We ran ωB97M-V/SMD//B3LYP-D4 on the second transition state in the aqueous cleavage of the Hf-O bond of Hf(OH)3-OHf(OH)3 (a cluster model of HfO2) by HF (1 further explicit water, etchant at 1 mol/L, a path on which the metal first binds the new group; at this point: H transfer) and found that its WBI(Hf–O_leaving) is 0.73, its IAO partial charge of the central Hf is 1.86 e and its IAO atomic charge on the departing O atom is -0.86 e.
When a Sn–Be defect pair (Sn$_\text{Ga}$–Be$_\text{Ga}$) in β-gallium sesquioxide (space group C2/m) (lowest-energy configuration for each charge state) is calculated with hybrid DFT (HSE06) (remark: not checked against measurements), the lowest principal value of the force dipole tensor at defect charge q = 0 (positive when it dilates the crystal) is -2.5 eV, the P$_{2}$ (q = 0), elastic dipole tensor eigenvalue with P$_{1}$ ≤ P$_{2}$ ≤ P$_{3}$ (positive for expansion) is -1.6 eV and the P$_{1}$ in the 0 charge state (elastic dipole principal values ordered P$_{1}$ ≥ P$_{2}$ ≥ P$_{3}$, positive for dilatation of the crystal) is -0.7 eV.
We ran HSE06 on r²SCAN+rVV10 geometries on an unsupported (001) nanosheet comprising 6 cationic layers of orthorhombic Pca21-ZrO$_{2}$ (polar direction c, per 27 Å² cell the positive surface gains 2 F⁻ and the negative has 2 O exchanged for 2 F, face signs follow the as-cut polarization) (remark: not checked against measurements; the film left that phase as it relaxed, and what it became depends on the search; rough, as the bare film leaves this phase) and found that its total-energy change from the pristine slab per charge pair introduced at the surfaces, with HF as reactant and H$_{2}$O as product (negative = exothermic) is -2.635 eV.
We ran r²SCAN+rVV10//rev-vdW-DF2 on the reaction Co(CO)3* → Co(CO)2* + CO* on Si-terminated CoSi2(111) (remark: the same calculation in rev-vdW-DF2 missed its lab check; the barrier may be far too high, as the top wasn't joined to the reactant; no saddle, as the path falls straight to the products) and found that its peak energy of the proposed reaction pathway with respect to the adsorbed reactant is 0.23 eV.
When Mo on Al's site in Ta2AlC (space group P63/mmc) is calculated with optB86b-vdW on r²SCAN geometries (remark: not checked against measurements), the heat of solution of molybdenum (references: bulk Mo and bulk Al) is 1.23 eV.
When the aqueous cleavage of the Si-C bond of SiF3-CH2SiH3 (a cluster model of SiC or SiCO) by water (helped by ethylenediamine) (3 further explicit waters, etchant at 1 mol/L, associative path) is calculated with ωB97M-V/C-PCM//B3LYP-D4 (remark: this method missed its lab check), the Gibbs free energy barrier at 25 °C (largest rise from the reactants or any preceding minimum) is 138.0 kJ/mol and the log10 of the Eyring rate constant per bond (s⁻¹) at 25 °C and 1 M etchant is -11.4.
We ran HSE06-D3(BJ)//r²SCAN+rVV10 on the reaction AsH3(g) → AsH2* + H* (dissociative adsorption; AsH2 goes to the Ga atom and H to the P atom) at two bonded surface atoms (bare Ga and bare P) on bare GaAs(110) surface (lateral cell area of 1.35 nm²) (remark: not checked against measurements) and found that its energy of adsorption before reaction, with negative values for bound states is -0.85 eV, its reaction energy relative to the separated reactants is 0.09 eV and its energy change from the separated reactants to the product, at the best site located is -1.29 eV.
We ran HSE06 on r²SCAN geometries on InGaZnO4 (R3m) with Re on 11.1% of the Zn sites (1.4×10²¹ cm⁻³) (crystal with Ga and Zn in separate layers, periodic array of neutral dopants, at the undoped r2SCAN lattice, site symmetry 1, no spin-orbit coupling) (remark: not checked against measurements; another form is close in energy, and other methods may prefer it) and found that its doped-to-undoped band velocity ratio at the Fermi surface, corrected for supercell band folding is 0.98, its unfolded spectral weight at the Fermi wave vector k$_{F}$ is 94 %, its Re-projected weight of the band at E$_{F}$ is 3.3 % and its pre-doping band weight on the replaced atom at E$_{F}$ is 0.9 %.
We ran r²SCAN molecular dynamics on one impact of a neutral 50 eV Ar atom on Si(100)-(2×1), with one Br on each dimer atom (incident at 55° from the normal, on a line that passes 1.80 Å from Br 2.1 Å above the top and 1.84 Å from Br 2.1 Å above the top, slab at 0 K, depths below the host's highest atom, negative above it) (remark: one trajectory, not a mean) and found that its instantaneous penetration depth of the projectile at 304.5 fs is -6.05 Å.
When the SiH$_{2}$-elimination step cyclo[CH(SiH$_{2}$)CHCHCHCH]* → (Cp)* + SiH$_{2}$* on a Mo/Si-terminated tetragonal MoSi$_{2}$(110) slab is calculated with harmonic transition-state theory on RPBE//rev-vdW-DF2, the log10 k$_{fwd}$ (s⁻¹) at 200 °C is 7.7, the log10 k$_{fwd}$ (s⁻¹) at 300 °C is 8.8, the log10 k$_{fwd}$ (s⁻¹) at 400 °C is 9.6 and the lg(k$_{rev}$/s⁻¹) at 300 °C, site-normalised, unit coverages is 8.8.
When Sb replacing Si at the coincidence interface between tetragonal MoSi$_{2}$ (110) and body-centred cubic Ta (110) (solute coverage 1 atom per 1.06 nm², 3:7 coincidence cell, 24.7° rotation, Ta strained 1.4% and -3.1%) is calculated with DFT (PBEsol) (remark: the same calculation in r2SCAN missed its lab check; an idealized interface, with no sites tried inside the Ta; the conductor would break within itself first), the Δ(2γ_int) per solute atom in the Rice-Wang model, solute on the Ta fracture surface (negative = embrittling) is -1.92 eV.
We ran DFT (r2SCAN) on an H atom (neighbours Ga at 1.56 Å (which has 3 O); nearest O at 2.66 and 2.70 Å) at an O vacancy holding one H (charge +1; as H on metal; the missing O was bonded to 3 Ga; nearest metals Ga at 1.6 Å, Ga at 2.7 Å, Ga at 3.2 Å, Ga at 3.4 Å and Zn at 3.4 Å) in amorphous Ga-Zn oxide (Ga:Zn = 2:1) (remark: such values missed their lab check, which had only other elements; a learned potential made the glass) and found that its ²H QCC (C_Q) is 0.072 MHz and its quadrupole asymmetry parameter η is 0.09.
When vanadium replacing Ti in rutile (titanium(IV) oxide) (charge 0, spin 1/2, about C2v symmetry, nucleus: Ti with 6 O at 1.94 to 1.98 Å, 3.58 Å from the atom with the most spin, mean of 4 alike) is calculated with r²SCAN on HSE06 geometries (remark: its structure isn't quite that of the measured centre), the local spin population from Voronoi analysis is 0.011 electrons.
When Sn diffusion along the Σ11 (113)[1$\bar{1}$0] symmetric tilt grain boundary in fcc Ir is calculated with DFT (PBEsol) (remark: the same calculation in r2SCAN missed its lab check), the activation energy for migration of the Sn–vacancy pair on Ir sites along [1$\bar{1}$0] is 2.10 eV and the activation energy for migration of the Sn–vacancy pair on Ir sites along [33$\bar{2}$] is 3.16 eV.
We ran BEEF-vdW on rev-vdW-DF2 geometries on an ordered monolayer of the thiol C10H5F17S (R-SH → RS* + H*, R = 1H,1H,2H,2H-perfluorodecyl, H* on a surface anion) on bare rutile SnO$_{2}$(110) (remark: not checked against measurements; sensitive to the slab's thickness; a small difference, which magnifies errors) and found that its reaction energy per additional molecule as coverage goes from 1.86 to 2.33 nm⁻² (negative if favourable) is -2.5 eV and its reaction energy per additional molecule as coverage goes from 2.33 to 3.11 nm⁻² (negative if favourable) is -1.8 eV.
We ran LAK ΔSCF on r²SCAN geometries on an O atom (neighbours Ga at 1.83 Å (which has 4 O), In at 2.10 Å (6 O), In at 2.40 Å (5 O); 2.37 Å from the defect) at interstitial H (charge -1; as H on metal; nearest metals In at 1.9 Å, In at 2.0 Å, In at 2.3 Å, Ga at 3.2 Å and In at 3.3 Å) in amorphous indium-gallium oxide (2:1 In:Ga) (remark: not checked against measurements; a learned potential made the glass; usually not the lowest form at this charge; without the cell's charged background, about 0.2 eV higher per unit of positive charge) and found that its O 1s chemical shift in binding energy, referenced to the average of all O sites in the defect-free film is -0.73 eV.
We ran LAK on r²SCAN geometries on an O atom (bonded to 3 In; 2.64 Å from the defect) at interstitial H (charge -1; as H on metal; nearest metals In at 1.8 Å, In at 1.9 Å, In at 3.0 Å, In at 3.5 Å and Zn at 3.6 Å) in amorphous indium-zinc oxide (5:1 In:Zn) (remark: such values missed their lab check; a learned potential made the glass; usually not the lowest form at this charge) and found that its electric quadrupole coupling constant C_Q of the O-17 nucleus is 4.58 MHz.
We ran r²SCAN+rVV10 on the band of the bend of NH bonded to two Si (mixed with the torsion of NH2 bonded to Si; the lower in wavenumber of 2 such; one mode per cell) at the reacting site before the step N-H* + N-HfCl3* → (N)2HfCl2* + HCl (earlier: HfCl4 binds at N-H and loses Cl as HCl) on β-Si$_{3}$N$_{4}$(0001) with 6.0 NH$_{2}$/nm² and 6.0 NH/nm² (A$_{cell}$ = 1.5 nm²) (remark: not checked against measurements) and found that its IR intensity per cell with the field normal to the surface is 0.4 km/mol.
When gaseous CaBr2 (name: calcium dibromide) is calculated with G0W0@ωB97X-D3(BJ)//ωB97X-D3(BJ) (remark: not checked against measurements), the binding energy of occupied level 2 counted down from the HOMO, degenerate levels counted once is 10.7 eV, the binding energy of occupied level 3 counted down from the HOMO, degenerate levels counted once is 11.5 eV and the binding energy of occupied level 4 counted down from the HOMO, degenerate levels counted once is 22.6 eV.
We ran HISS on interstitial N in α-Al2O3 (space group R-3c) (net spin 1 μB at charge +2 and 2 μB at charge +1) (remark: the same atoms are lower as another defect; a lower electronic state was found; such values missed their lab check) and found that its ΔE$_{rel}$ at q = +2, initial geometry q = +1 is 2.96 eV and its ΔE$_{rel}$ at q = +1, initial geometry q = +2 is 6.16 eV.
When a Cl atom (in BCl; bonded to B; accepting an H bond from O) of the adsorbed product of the step O-H* + O-BCl2* → (O)2BCl* + HCl (earlier: BCl3 binds at O-H and loses Cl as HCl) on α-cristobalite SiO$_{2}$ (101) with silanol number α$_{OH}$ = 4.9 nm⁻² (single silanols) (coverage = 0.61/nm2) is calculated with r²SCAN+rVV10 (remark: the product may have lower forms), the d(Cl–B) is 1.79 Å, the H-bond distance as acceptor, measured to the H on the donor O is 2.52 Å and the height h above the top non-H atom of the adsorbate-free slab is 1.9 Å.
When Si(CH$_{3}$)F$_{2}$-OSiH$_{3}$ in an aqueous medium (initial state, bond at the dash not yet attacked) is calculated with B3LYP-D4/C-PCM, the Si(central)–O(leaving) bond length is 1.605 Å.
We ran DFT (r2SCAN) on an O atom (bonded to 3 In and 1 Zn; 3.85 Å from the defect) at an O vacancy (charge 0; the missing O was bonded to 3 In and 1 Zn; nearest metals In at 2.1 Å, In at 2.1 Å, Zn at 2.6 Å, In at 2.9 Å and Zn at 3.7 Å) in amorphous In-Ga-Zn oxide (In:Ga:Zn = 10:1:1) (remark: not checked against measurements; a learned potential made the glass; with the core hole its sign may differ) and found that its initial-state contribution to the O 1s binding energy shift from the average over O atoms in the defect-free film is -0.18 eV and its initial-state O 1s core-level binding energy shift relative to the same atom in the defect-free structure is -0.23 eV.
We ran rev-vdW-DF2 on the band of the bend of OH bonded to two Hf (the 2nd highest in wavenumber of 4 such; one mode per cell) at the reacting site after the step O-H* + MoO2Cl2 → O-MoO2Cl* + HCl on hydroxylated monoclinic HfO2(001), with 7.6 bridging OH per nm² (1.1 nm² cell) (remark: not checked against measurements; the product may have lower forms) and found that its IR intensity per cell with the field normal to the surface is 0.2 km/mol.
When the cross-layer V_S–Se_S complex in freestanding single-layer 2H-MoS$_{2}$ is calculated with dielectric-dependent range-separated hybrid r²SCAN (remark: such values missed their lab check), the transition level ε(+/0) measured from the VBM is 0.15 eV, the donor ionization energy (+/0) is 2.60 eV, the Fermi-level position of the +1/0 charge-state transition, with the vacuum level as zero is -6.51 eV, the acceptor ionization energy (0/-) is 2.06 eV, the transition level ε(0/-) measured down from the CBM is 0.70 eV and the Fermi-level position of the 0/-1 charge-state transition, with the vacuum level as zero is -4.60 eV.
We ran ωB97M-V without VV10//ωB97X-D3(BJ) on gaseous La(OEt)3 (name: triethoxolanthanum) (remark: not checked against measurements) and found that its electronic contribution to the mean static polarizability is 20.1 Å3.
When near-interfacial O_i defect in an a-HfO$_{2}$/a-Al$_{2}$O$_{3}$ stack (depth of 1.5 Å in amorphous Al$_{2}$O$_{3}$ from interface 1, 2 O neighbor(s) in charge state +2, 2 Al and 1 Hf neighbor(s) in charge state -2) is calculated with hybrid DFT (HSE06) (remark: one site in one model; this method missed its lab check), the isotropic HFCC (17O) of the atom with the largest spin population, charge state -1 is -58.1 MHz.
We ran optB86b-vdW on r²SCAN geometries on Pd migration by the vacancy mechanism in TiAlN2 (space group I41/amd) (an ordered alloy, on N's site, paired with a vacancy of N) (remark: not checked against measurements; activation energies built on it missed their lab check) and found that its barrier to migration parallel to the (001) plane is 3.52 eV, its upper-bound activation energy for migration in three dimensions is 3.80 eV and its highest transition-state energy among the impurity hops, referenced to the ground-state impurity–vacancy complex is 1.42 eV.
When the reaction Ni(iPr-amd)2* → Ni(iPr-amd)* + iPr-amd* on Ni/Si-terminated NiSi(111) precovered with 0.6 iPr-amd per nm² (1.54 nm² cell, iPr-amd: N,N'-diisopropylacetamidinate) is calculated with optB88-vdW//rev-vdW-DF2 (remark: the same calculation in rev-vdW-DF2 missed its lab check on clean surfaces' barriers; the surface itself rearranges; the layer rearranges into a higher form than its reference, and a lower one may exist; DFT didn't follow the whole path), the activation energy from the adsorbed reactant is 1.09 eV and the E$_{TS}$ − E(gas-phase reactant) is -1.75 eV.
When rupture of the Si–O linkage of Si(OSiH$_{3}$)$_{2}$(OH)-OH (a molecular model of SiO$_{2}$) on attack by HF together with H$_{3}$PO$_{4}$ in water (reactants plus 3 explicit H2O, preformed etchant complex conc. 1 M, associative mechanism) is calculated with LC-ωPBE-D3(BJ)/SMD//B3LYP-D4 (remark: this method missed its lab check; the change with temperature is unreliable), the log10 of the per-bond transition state theory rate in s⁻¹ at 80 °C with 1 M preformed etchant complex is 1.6 and the log10 of the per-bond transition state theory rate in s⁻¹ at 160 °C with 1 M preformed etchant complex is 1.5.
We ran PBE0-D4//rev-vdW-DF2 on solid Sc(C8H13O3)3 (C8H13O3 has SMILES CC([O-])=CC(=O)OC(C)(C)C) (hypothetical molecular crystal, P21/c, primitive cell containing 4 f.u., structure prototype: the Fe analog) (remark: the same calculation in rev-vdW-DF2 missed its lab check on differences between like compounds) and found that its static energy of sublimation ΔE$_{sub}$, phonons and molecular vibrations excluded is 136.7 kJ/mol, its ΔH$_{sub}$(298 K) estimated as ΔE$_{static}$ − 2RT is 131.7 kJ/mol and its static sublimation energy (D4 dispersion term only) is 168.1 kJ/mol.
We ran HSE06 on r²SCAN+rVV10 geometries on polar orthorhombic (Pca21) ZrO2 with S on 6.25% of the anion sites (stress-free, Zr32O60S4 cell, lowest unconstrained path found for polarization reversal in 32 formula units) (remark: not checked against measurements) and found that its energy barrier for polarization reversal is 25.8 meV per formula unit.